Calculated properties

Cu in contact with BeTe(110) was studied in DFT-r2SCAN, where its interface energy equals 1.17 J m⁻².
Within r²SCAN+rVV10, trigonal CaI2(0001) with an α2-Ti3Al(0001) overlayer is found to have a shortest film–substrate distance of 2.84 Å and a dipole-induced potential shift at the interface of 0.46 eV.
Within r²SCAN+rVV10, orthorhombic CaZrO3(100) with a trigonal Si3N4(10-10) overlayer is found to have a work of separation (WoS) of 3.90 J m⁻², a shortest film–substrate distance of 1.63 Å and a dipole-induced potential shift at the interface of 3.88 eV.
Within r²SCAN+rVV10, R-3c LaCuO3(01-12) on C2/m As2Te3(001) (remark: this method failed a lab check: work of separation) is found to have a work of separation (WoS) of 1.89 J m⁻².